Simulation summary

Crystal  Case  Functional  Remark  Result
gaseous C6H4N3 (SMILES c1ccc2c(c1)[N]N=N2)  -  ωB97M-V//ωB97X-D3(BJ)  not checked against measurements; a ground state's spin is unsure  adiabatic ionisation energy 9.08 eV
gaseous FeO(OH)2  name: dihydroxooxoiron  PBE0-D3(BJ)//ωB97X-D3(BJ)  not checked against measurements; a ground state's spin is unsure  adiabatic ionisation energy 10.04 eV
gaseous AlEt2  name: diethylaluminium  r²SCAN-D4//ωB97X-D3(BJ)  -  adiabatic ionisation energy 6.15 eV
gaseous ReMe4  name: tetramethylrhenium  PBE0-D3(BJ)//ωB97X-D3(BJ)  not checked against measurements  adiabatic ionisation energy 6.03 eV; vertical EA 0.38 eV; EA_adiab 0.58 eV; VDE (anion) 0.80 eV
gaseous CrCl2  name: chromium dichloride  B2GP-PLYP-D3(BJ)//ωB97X-D3(BJ)  not checked against measurements  adiabatic ionisation energy 9.65 eV; vertical EA 2.18 eV; EA_adiab 2.60 eV; VDE (anion) 2.73 eV
gaseous RhF5  name: rhodium pentafluoride  ωB97M-V//ωB97X-D3(BJ)  not checked against measurements  adiabatic ionisation energy 12.98 eV; vertical EA 5.57 eV; EA_adiab 6.04 eV; VDE (anion) 6.34 eV
gaseous EtPO3H2  name: ethylphosphonic acid  ωB97M-V//ωB97X-D3(BJ)  not checked against measurements  adiabatic ionisation energy 10.02 eV
gaseous Ni(O2CH)2  name: bis(formato)nickel  B2GP-PLYP-D3(BJ)//ωB97X-D3(BJ)  not checked against measurements; a ground state's spin is unsure; spin-contaminated  adiabatic ionisation energy 9.90 eV